DFT results

With HSE06, we obtain for a neutral cadmium vacancy defect (next to 1 S and 3 Te) in Cd2STe [R3m] (calculated in a cell of 28 atoms) (remark: doubtful) a total spin magnetic moment of the cell of 2 μB.
With PBEsol, we obtain for a neutral silicon vacancy defect (site 2 of 2) in Si2GeN4 [P21/m] (calculated in a cell of 42 atoms) a total spin magnetic moment of the cell of 3.948 μB and a maximum local spin moment of 0.690 μB.